Simulation summary

Q: What does RPBE give for P solute at the Σ17(410)[001] STGB in fcc Cu (areal solute density 1.26 atoms/nm²) (remark: the same calculation in r2SCAN missed its lab check)?
A: The lowest segregation energy E_seg,min with respect to the most stable solute site in bulk Cu (negative if bound) is -0.67 eV.